When a Ba atom occupying a Ca lattice site (Ba_Ca) in orthorhombic CaTi2O4 [Cmcm] (25% Ba) is calculated with HSE06 (remark: doubtful: the cell isn't fully relaxed), the density of states within about 0.4 eV of the Fermi level is 0.038 states/eV per atom.

We ran BEEF-vdW on a (101)-oriented surface of tetragonal BaRh2Ge2 [I4/mmm] (7.9 Å film) and found that its work function is 4.05 eV.

We ran r2SCAN on a (100)-oriented surface of monoclinic Ag2Zn3Ga2 [C2/m] (8.6 Å film) and found that its surface energy is 0.94 J/m2.

We ran HSEsol on the (110) surface of Zr4NbPd3 [P4/mmm] (4.8 Å film) and found that its work function is 3.91 eV.

When Y3Ru2Ni [P4/mmm] is calculated with PET-OMat-S (machine-learned potential), the formation energy is -0.34 eV/atom.

We ran r2SCAN+rVV10 on a (110)-oriented surface of triclinic K2MnHgCl6 [P-1] (7.2 Å film) (remark: not the ground state) and found that its net magnetic moment is 0.50 μB/atom.

When NbCr6Sn5Ge [P-6m2] is calculated with r2SCAN, the formation energy is 0.35 eV/atom.

When orthorhombic MnPdAu4Ni6 [Pmm2] is calculated with PBEsol, the density is 13.55 g/cm³, the mean distance to the nearest neighbour is 2.544 Å, the lattice constant a is 2.729 Å, the lattice constant b is 4.326 Å, the lattice constant c is 13.51 Å and the mean distance from Pd to its 12 nearest neighbours is 2.708 Å.

We ran r2SCAN+SOC on Mg9La16Y2 [C2/m] (close pair) (remark: doubtful: it includes the strain energy of another functional's geometry) and found that its interaction energy of the pair (negative for attraction) is -0.008 eV.

We ran r2SCAN+D3(BJ) on a neutral vacancy on the Al sublattice (V_Al) in monoclinic YInAlN3 [P21] (36-atom cell) and found that its net spin moment of the cell is 3 μB and its largest spin moment on one atom is 0.682 μB.

When a neutral Te vacancy (site 1 of 2) in Ag2SnSiTe4 [Fmm2] (32-atom cell) is calculated with PBEsol, the density of states within about 0.4 eV of the Fermi level is 0.085 states/eV per atom.

When Ga substituting for Cd in Cd2Zn2SSe3 [Amm2] (1 in 8) is calculated with HSE06, the computed widest gap near the Fermi level is 1.581 eV and the computed gap between filled and empty levels is 0.000 eV.